formula	space group	case	functional	result
AlTi<sub>8</sub>C<sub>4</sub>	I4/m	-	r²SCAN+DMFT at 600 K with a fixed double counting, paramagnetic	DMFT spectral gap in the paramagnetic state 0.0 eV; effective mass enhancement from dynamical mean-field theory 1.13; DMFT local moment μ<sub>loc</sub> (instantaneous) 1.561 μ_B
ZrMn6Ge6	P6/mmm	j: 0.91, double counting: fixed, bands: r2scan, kelvin: 600	r²SCAN+DMFT at 600 K with J = 0.91 eV and a fixed double counting, paramagnetic	DMFT spectral gap in the paramagnetic state 0.0 eV; max. long-lived local moment m<sub>z</sub> (DMFT, PM phase) 2.17 μ_B; largest instantaneous local magnetic moment along one axis from DMFT 2.80 μ_B
Ir<sub>7</sub>Cr<sub>3</sub>	C2/m	-	PBEsol+DMFT at 600 K with a fixed double counting, paramagnetic	DMFT spectral gap in the paramagnetic state 0.0 eV; effective mass enhancement from dynamical mean-field theory 1.89; Sommerfeld coefficient γ per formula unit from DMFT 52.9 mJ/(mol K²); largest instantaneous local magnetic moment along one axis from DMFT 2.38 μ_B; max. long-lived local moment m<sub>z</sub> (DMFT, PM phase) 1.21 μ_B
Nb<sub>2</sub>ZrC<sub>3</sub>	Immm	-	r²SCAN+DMFT at 600 K with a fixed double counting, paramagnetic	DMFT spectral gap in the paramagnetic state 0.0 eV; effective mass enhancement from dynamical mean-field theory 1.04; largest instantaneous local magnetic moment along one axis from DMFT 1.64 μ_B; max. long-lived local moment m<sub>z</sub> (DMFT, PM phase) 0.07 μ_B
Cr<sub>3</sub>V	Fm-3m	double counting: fixed, bands: r2scan, kelvin: 600	r²SCAN+DMFT at 600 K with a fixed double counting, paramagnetic	DMFT spectral gap in the paramagnetic state 0.0 eV; effective mass enhancement from dynamical mean-field theory 1.23; Sommerfeld coefficient γ per formula unit from DMFT 6.7 mJ/(mol K²); DMFT local moment m<sub>loc</sub> on long timescales 0.12 μ_B; DMFT local moment μ<sub>loc</sub> (instantaneous) 1.964 μ_B
Ti8C3N4	C2/m	-	r²SCAN+DMFT at 600 K with a fixed double counting, paramagnetic	DMFT spectral gap in the paramagnetic state 0.0 eV; effective mass enhancement from dynamical mean-field theory 1.13; DMFT local moment μ<sub>loc</sub> (instantaneous) 1.494 μ_B; DMFT local moment m<sub>loc</sub> on long timescales 0.03 μ_B
Pd<sub>20</sub>Ca<sub>3</sub>Ge<sub>6</sub>	Fm-3m	-	PBEsol+DMFT at 600 K with a fixed double counting, paramagnetic	DMFT spectral gap in the paramagnetic state 0.0 eV; effective mass enhancement from dynamical mean-field theory 1.00; Sommerfeld coefficient γ per formula unit from DMFT 15.9 mJ/(mol K²); DMFT local moment μ<sub>loc</sub> (instantaneous) 0.661 μ_B; DMFT local moment m<sub>loc</sub> on long timescales 0.00 μ_B
RuCo<sub>3</sub>Lu<sub>2</sub>	R-3m	double counting: fixed, bands: pbesol, kelvin: 600	PBEsol+DMFT at 600 K with a fixed double counting, paramagnetic	DMFT spectral gap in the paramagnetic state 0.0 eV; effective mass enhancement from dynamical mean-field theory 1.59; Sommerfeld coefficient γ per formula unit from DMFT 30.4 mJ/(mol K²); DMFT local moment m<sub>loc</sub> on long timescales 0.43 μ_B; DMFT local moment μ<sub>loc</sub> (instantaneous) 1.535 μ_B